Simulation summary

Co4MnZn (space group C2/m, #12) was studied in DFT-r2SCAN, where its magnetization M equals 1.77 μB/atom.

CCo2Ga2La2 (space group C2/m, #12) was studied in DFT-r2SCAN, where its magnetization M equals 0.00 μB/atom.

Co3Cs2F12Fe (space group R-3m, #166) was studied in r2SCAN+U, where its magnetization M equals 0.28 μB/atom.

Fe3IrTa2 (space group P6_3/mmc, #194) was studied in DFT-r2SCAN, where its magnetization M equals 0.00 μB/atom.

Mg3MnTe4 (space group P-4m2, #115) was studied in r2SCAN+rVV10, where its magnetization M equals 0.00 μB/atom.

CoKO8Tc2 (space group P-3, #147) was studied in r2SCAN+U, where its magnetization M equals 0.17 μB/atom.

GaMoO5Sr (space group C2/c, #15) was studied in r2SCAN+U, where its magnetization M equals 0.00 μB/atom.

K2AuTeO6 (space group C2/m) was studied in DFT-r2SCAN, where its magnetization M equals 0.10 μB/atom.

Cl8Ga2Mn3 (space group C2/m, #12) was studied in r2SCAN+U+rVV10, where its magnetization M equals 0.00 μB/atom.

Within DFT-r2SCAN, Na2PuS4U (space group P2/m, #10) is found to have a magnetization M of 1.00 μB/atom.

V5Mo (space group P-3m1) was studied in DFT-r2SCAN, where its magnetization M equals 0.00 μB/atom.

TiICl2 (space group Amm2) was studied in r2SCAN+U+rVV10, where its magnetization M equals 0.00 μB/atom.

CuNi2Pd9 (space group P4/mmm, #123) was studied in DFT-r2SCAN, where its magnetization M equals 0.39 μB/atom.

La3Sc2Zn3 (space group Immm, #71) was studied in DFT-r2SCAN, where its magnetization M equals 0.00 μB/atom.

Within r2SCAN+U, Ti2O3 (titanium sesquioxide) (space group Immm, #71) is found to have a magnetization M of 0.00 μB/atom.

Within DFT-r2SCAN, Ca2NpS4 (space group Pbam) is found to have a magnetization M of 0.43 μB/atom.